[PET-MAD] Ba2Zn3Si2O9 (R3), temperature: 1200: mean α_L (300–1200 K) from uMLIP molecular dynamics = 11.4 ppm/°C
[PET-MAD] rhabdophane-type LaPO4, temperature: 1200: mean α_L (300–1200 K) from uMLIP molecular dynamics = 5.6 ppm/°C, largest minus smallest linear CTE along the crystallographic axes (300 to 1200 K, molecular dynamics with a foundation potential) = 12.0 ppm/°C
[PET-MAD] AlPO4 (I-4), temperature: 1200: mean α_L (300–1200 K) from uMLIP molecular dynamics = 3.1 ppm/°C
[PET-MAD] LaNb3WO12 (Pm), temperature: 1200: mean α_L (300–1200 K) from uMLIP molecular dynamics = 6.6 ppm/°C
[PET-MAD] LiGaSi2O6 (Ibam), temperature: 1200: mean α_L (300–1200 K) from uMLIP molecular dynamics = 2.8 ppm/°C, largest minus smallest linear CTE along the crystallographic axes (300 to 1200 K, molecular dynamics with a foundation potential) = 4.7 ppm/°C
[PET-OMat] YMnPt (P-62m), temperature: 1200: mean α_L (300–1200 K) from uMLIP molecular dynamics = 13.4 ppm/°C, largest minus smallest linear CTE along the crystallographic axes (300 to 1200 K, molecular dynamics with a foundation potential) = 25.5 ppm/°C